Computed values

Q: What does HSE06 on r2SCAN geometries give for a Ga atom (bonded to 5 O at 1.89 to 2.10 Å) in low-density a-InGaZnO4 (ρ = 5.53 g/cm³) (undefected host, quenched structure no. 1) (remark: such values missed their lab check; a learned potential made the glass)?
A: The quadrupole coupling C_Q of ⁷¹Ga is 12.5 MHz.